Simulation summary

Formula  System  Method  Remark  Result
Sb2Te3 (antimony tritelluride)  Sb knock-on, tetradymite structure, bonded to 6 Te, 140-atom cell at 0 K, at r2SCAN+rVV10's lattice, kicked along [-1 0.13 0.87 0.07], 18° from pointing at a bonded neighbour, on a line that passes 0.9 Å from the Te atom 2.8 Å ahead, one trajectory after a recoil of 32.6 eV  PBEsol on r²SCAN geometries  not checked against measurements  trajectory's peak potential energy above that of the defect-free crystal 17.13 eV
indium gallium arsenide InGaAs2  Ga knock-on, CuAu-ordered zinc blende structure, bonded to 4 As, 144-atom cell at 0 K, kicked along [0.33 -1 -0.5], 25° from pointing at a bonded neighbour, on a line that passes 1.0 Å from the As atom 2.3 Å ahead, one trajectory after a recoil of 11.9 eV  RPBE on r²SCAN geometries  not checked against measurements  trajectory's peak potential energy above that of the defect-free crystal 8.66 eV
InGaZnO4 (IGZO)  O knock-on, layered, Ga/Zn-ordered structure, axes b < a < c, bonded to 3 In and 1 Zn, 182-atom cell at 0 K, kicked about 3° off [-100], 30° from pointing at a bonded neighbour, on a line that passes 1.1 Å from the In atom 1.9 Å ahead, one trajectory after a recoil of 17.2 eV  r²SCAN molecular dynamics  may be off, as a trajectory didn't conserve energy well; may depend on the k-points and the cell's size  PE at 3.12 fs, referenced to the perfect lattice 1.60 eV; PE at 3.91 fs, referenced to the perfect lattice 2.69 eV; PE at 5.5 fs, referenced to the perfect lattice 5.77 eV; PE at 9.03 fs, referenced to the perfect lattice 8.90 eV; PE at 12.33 fs, referenced to the perfect lattice 5.82 eV; PE at 18.9 fs, referenced to the perfect lattice 8.18 eV
MoS2 (molybdenum(IV) sulfide)  S knock-on, 2H polytype, bonded to 3 Mo, 150-atom cell at 0 K, at r2SCAN+rVV10's lattice, kicked about 3° off the line of one of its bonds, towards that neighbour, 3° from pointing at a bonded neighbour, 47° from the c axis, on a line that passes 0.1 Å from the Mo atom 2.4 Å ahead, one trajectory after a recoil of 24.8 eV  r²SCAN molecular dynamics  -  PE at 39.83 fs, referenced to the perfect lattice 9.24 eV; PE at 58.65 fs, referenced to the perfect lattice 15.53 eV; PE at 91.55 fs, referenced to the perfect lattice 17.73 eV; PE at 132.01 fs, referenced to the perfect lattice 17.77 eV; PE at 197.03 fs, referenced to the perfect lattice 16.34 eV; PE at 298.85 fs, referenced to the perfect lattice 11.66 eV
Si2N2O  recoiling Si atom, sinoite structure, axes c < b < a, bonded to 3 N and 1 O, 200-atom cell at 0 K, kicked about 3° off the line of one of its bonds, away from that neighbour, 68° from pointing at a bonded neighbour, 81° from the c axis, on a line that passes 1.6 Å from the N atom 0.7 Å ahead, one trajectory after a recoil of 42.8 eV  PBEsol on r²SCAN geometries  not checked against measurements  trajectory's peak potential energy above that of the defect-free crystal 32.68 eV
AlF3  recoiling F atom, α-AlF3 structure, bonded to 2 Al, 176-atom cell at 0 K, kicked about 3° off [-1010], 78° from pointing at a bonded neighbour, on a line that passes 0.2 Å from the F atom 3.4 Å ahead, one trajectory after a recoil of 20.6 eV  r²SCAN  not checked against measurements  trajectory's peak potential energy above that of the defect-free crystal 14.32 eV